Calculated properties

Task: estimate the PBE+D3(BJ) result for HfTiPtSe6 (P3m1, no. 156) (+3% (0001) biaxial strain).
Answer: lattice constant a 3.770 Å, lattice constant c 16.58 Å, density 7.284 g/cm³, mean distance to the nearest neighbour 2.603 Å, shortest distance from Pt to its first shell of neighbours 2.523 Å and longest distance from Pt to its first shell of neighbours 2.525 Å

Task: estimate the DFT (PBEsol) result for Zn3S2Se (P3m1, no. 156) (under 3 GPa pressure).
Answer: lattice constant a 3.806 Å, lattice constant c 9.334 Å, density 4.810 g/cm³, mean distance to the nearest neighbour 2.309 Å, shortest distance from S to its first shell of neighbours 2.285 Å and longest distance from S to its first shell of neighbours 2.313 Å

Task: estimate the DFT (PBEsol) result for a two-dimensional structure of HfSnMoS6.
Answer: lattice constant a 6.233 Å, mean distance to the nearest neighbour 2.450 Å and height between the outermost atoms 2.832 Å

Task: estimate the DFT (PBE) result for TiTaCo2 (Pmm2).
Answer: lattice constant a 2.812 Å, lattice constant b 4.242 Å, lattice constant c 4.608 Å, density 10.47 g/cm³ and mean distance to the nearest neighbour 2.524 Å